crystal & symmetry & system & functional & result & observed \\
\hline
ordered InP₀.₂₅As₀.₇₅ & Cm & - & DFT (PBE) & density 5.156 g/cm³; average nearest-neighbour interatomic distance 2.631 angstrom; lattice parameter a 14.38 angstrom; lattice constant b 4.336 angstrom; unit-cell parameter c 7.504 angstrom; β (conventional cell) 100.1 deg & - \\
Li3AuF4 & I4/mmm & - & DFT (PBE) & density 5.185 g/cm³; average nearest-neighbour interatomic distance 2.127 angstrom; lattice parameter a 4.537 angstrom; unit-cell parameter c 9.139 angstrom; average distance from the F site to its first coordination shell 2.249 angstrom & - \\
Sc2Sb2SeTe5 & Pm & - & DFT (PBE) & density 5.511 g/cm³; average nearest-neighbour interatomic distance 2.883 angstrom; lattice parameter a 7.267 angstrom; lattice constant b 4.195 angstrom; unit-cell parameter c 10.66 angstrom; β (conventional cell) 103.0 deg & - \\
ordered Sc₀.₆Al₀.₄N & Immm & - & DFT (PBEsol) & density 4.272 g/cm³; average nearest-neighbour interatomic distance 2.104 angstrom; lattice parameter a 3.032 angstrom; lattice constant b 4.383 angstrom; unit-cell parameter c 15.14 angstrom; average Al-site bond length (6 nearest neighbors) 2.106 angstrom & - \\
Fe₁₃Sn₃ & Pm-3m & - & DFT (PBEsol) & density 8.952 g/cm³; average nearest-neighbour interatomic distance 2.466 angstrom; lattice parameter a 5.855 angstrom; average Sn-site bond length (8 nearest neighbors) 2.586 angstrom & - \\
Be12V & I4/mmm & - & DFT (PBE) & density 2.420 g/cm³; average nearest-neighbour interatomic distance 2.156 angstrom; lattice parameter a 7.244 angstrom; unit-cell parameter c 4.159 angstrom; average V-site bond length (20 nearest neighbors) 2.645 angstrom & density = 2.39 g/cm³ (298 K), a = 7.251, c = 4.186 Å (X-ray diffraction) \\
ordered AlSb₀.₅As₀.₅ & P-4m2 & - & DFT (PBE) & density 3.897 g/cm³; average nearest-neighbour interatomic distance 2.558 angstrom; lattice parameter a 4.226 angstrom; unit-cell parameter c 5.980 angstrom; average Al-site bond length (4 nearest neighbors) 2.590 angstrom & - \\
HfTa₃C₂O₂ & P3m1 & - & DFT (PBE) & density 13.77 g/cm³; average nearest-neighbour interatomic distance 2.261 angstrom; lattice parameter a 2.988 angstrom; unit-cell parameter c 12.12 angstrom; average O-site bond length (6 nearest neighbors) 2.350 angstrom & - \\
inverse perovskite Sc₃InN & - & (001) in-plane biaxial strain of -0.5% & DFT (PBE) & density 4.938 g/cm³; average nearest-neighbour interatomic distance 2.412 angstrom; shortest Sc–neighbor distance in the first coordination shell 2.224 angstrom; distance from Sc to its farthest first-shell neighbor 2.241 angstrom; ε⊥ (normal to the (001) plane) 0.253 % & - \\
RbIn₃Se₂ & P6/mmm & - & DFT (PBEsol) & density 5.793 g/cm³; average nearest-neighbour interatomic distance 3.125 angstrom; unit-cell parameter c 4.759 angstrom; average In-site bond length (2 nearest neighbors) 3.011 angstrom & - \\
PbSi₃C₂Ge₂ & P3m1 & - & DFT (PBEsol) & density 5.957 g/cm³; average nearest-neighbour interatomic distance 2.180 angstrom; lattice parameter a 3.169 angstrom; unit-cell parameter c 14.77 angstrom; average Pb-site bond length (10 nearest neighbors) 3.171 angstrom & - \\
Pb₃ZrSn₂O₉ & Pmm2 & - & r2SCAN meta-GGA & density 8.636 g/cm³; average nearest-neighbour interatomic distance 2.132 angstrom; lattice parameter a 4.107 angstrom; lattice constant b 12.28 angstrom; unit-cell parameter c 4.172 angstrom; average Sn-site bond length (5 nearest neighbors) 2.045 angstrom & - \\
ordered Ta₀.₅Nb₀.₅C & C2/m & - & DFT (PBE) & density 10.99 g/cm³; average nearest-neighbour interatomic distance 2.234 angstrom; lattice parameter a 10.51 angstrom; lattice constant b 3.168 angstrom; unit-cell parameter c 5.491 angstrom; β (conventional cell) 100.0 deg & - \\
tungsten trioxide (WO₃) & Pm-3m & (110) in-plane biaxial strain of +1% & DFT (PBEsol) & density 6.887 g/cm³; average nearest-neighbour interatomic distance 1.911 angstrom; shortest W–neighbor distance in the first coordination shell 1.906 angstrom; distance from W to its farthest first-shell neighbor 1.923 angstrom; ε⊥ (normal to the (110) plane) -0.772 % & unstrained WO3 (P21/c): density = 7.16 g/cm³ (specific gravity) \\
delta-niobium nitride & - & - & DFT (PBEsol) & density 8.501 g/cm³; lattice parameter a 4.371 angstrom; average Nb-site bond length (6 nearest neighbors) 2.186 angstrom & density = 8.47 g/cm³ (δ, cubic, B1 (rock-salt), calculated from X-ray lattice constants), a = 4.387 Å (fcc) \\
Ga2Al2NAs3 & Amm2 & - & DFT (PBEsol) & density 4.658 g/cm³; average nearest-neighbour interatomic distance 2.214 angstrom; lattice parameter a 3.743 angstrom; lattice constant b 7.644 angstrom; unit-cell parameter c 10.77 angstrom; average N-site bond length (4 nearest neighbors) 2.085 angstrom & - \\
PbZnSe2 & R3m & - & rev-vdW-DF2 & density 6.529 g/cm³; average nearest-neighbour interatomic distance 2.585 angstrom; lattice parameter a 4.077 angstrom; unit-cell parameter c 22.82 angstrom; average Zn-site bond length (4 nearest neighbors) 2.500 angstrom & - \\
Li₂VNbO₆ & R3 & - & DFT (PBEsol) & density 4.247 g/cm³; average nearest-neighbour interatomic distance 1.842 angstrom; lattice parameter a 5.039 angstrom; unit-cell parameter c 13.53 angstrom; average V-site bond length (6 nearest neighbors) 1.905 angstrom & - \\
Mg4SnN4 & P-43m & - & DFT (PBEsol) & density 3.837 g/cm³; average nearest-neighbour interatomic distance 2.085 angstrom; lattice parameter a 4.901 angstrom; average Sn-site bond length (4 nearest neighbors) 2.189 angstrom & - \\
Ni₃Cd₃Se₄ & Pm & - & DFT (PBEsol) & density 7.115 g/cm³; average nearest-neighbour interatomic distance 2.453 angstrom; lattice parameter a 6.204 angstrom; lattice constant b 3.837 angstrom; unit-cell parameter c 8.235 angstrom; β (conventional cell) 99.16 deg & - \\
ordered In₀.₇₅Ga₀.₂₅S & P3m1 & - & PBE+D3(BJ) & density 4.516 g/cm³; average nearest-neighbour interatomic distance 2.489 angstrom; lattice parameter a 3.802 angstrom; unit-cell parameter c 31.86 angstrom; average S-site bond length (3 nearest neighbors) 2.489 angstrom & - \\
TiMoSi₄ & F222 & - & DFT (PBE) & density 5.115 g/cm³; average nearest-neighbour interatomic distance 2.518 angstrom; lattice parameter a 4.690 angstrom; lattice constant b 8.281 angstrom; unit-cell parameter c 8.566 angstrom; average Mo-site bond length (10 nearest neighbors) 2.669 angstrom & - \\
VO & Cmcm & - & DFT (PBEsol) & density 6.537 g/cm³; average nearest-neighbour interatomic distance 2.073 angstrom; lattice parameter a 2.650 angstrom; lattice constant b 4.577 angstrom; unit-cell parameter c 5.609 angstrom; average O-site bond length (6 nearest neighbors) 2.074 angstrom & VO (rock-salt, Fm-3m): density = 5.55 g/cm³ (298 K, highly defective lattice with vacancies, pyknometry) \\
Sr3Hf2PbO9 & P-3m1 & - & DFT (PBEsol) & density 7.598 g/cm³; average nearest-neighbour interatomic distance 2.221 angstrom; lattice parameter a 5.847 angstrom; unit-cell parameter c 7.168 angstrom; average Pb-site bond length (6 nearest neighbors) 2.119 angstrom & - \\